First-principles data

crystal	space group	case	functional	result
trigonal Na3Cl2I	P-3m1	+1.6% biaxial strain in the (0001) plane	DFT (PBE)	out-of-plane strain normal to (0001) -1.327 %
MnFe2	P-3m1	-	DFT (PBE)	volume 10.5 Å^3/atom